With DFT (PBEsol), we obtain for IrPtNi₂Si₄ in Pm (biaxially strained by +1.2% in the (100) plane) a volume of 13 Å3/atom.

With DFT (PBE), we obtain for ordered Hf₀.₂₅Zr₀.₂₅Ti₀.₅O₂ in P2/m a lattice parameter along the a axis of 6.019 Å, a unit-cell edge length b of 3.539 Å, a unit cell dimension c of 6.131 Å, a mass density of 6.670 g/cc, a mean nearest-neighbour distance of 2.111 Å and a conventional unit cell angle β of 109.8 degrees.